We ran CHGNet 0.3.0+D3(BJ) (machine-learned potential) on LiI (Fm-3m) (-1.5% biaxial strain in the (001) plane) and found that its elastic strain energy is 1.977 meV atom⁻¹ and its avg. in-plane stress (+ = tension) is -0.786 GPa.
We ran DFT (PBEsol) on AgCuSi (No. 194) and found that its electronic density of states near the Fermi level (within about 0.2 eV) is 0.312 states/eV per atom, its elastic stiffness constant C11 is 190.4 GPa, its elastic stiffness constant C12 is 120.4 GPa, its elastic stiffness constant C13 is 100.5 GPa, its elastic stiffness constant C33 is 135.3 GPa and its elastic stiffness constant C44 is -3.91 GPa.
We ran DFT (PBEsol) on N4TaTiZr2 (No. 123) and found that its atomic volume is 10.9 Å^3/atom.
When ordered In0.5Al0.5P (No. 115) (+2.4% equibiaxial strain in (100), other strain components zero) is calculated with PBE+D3(BJ), the directional harmonic mean hole mass ⟨1/mh*⟩⁻¹ is 0.242 mₑ, the elastic strain energy is 14.26 meV atom⁻¹ and the avg. in-plane stress (+ = tension) is 3.934 GPa.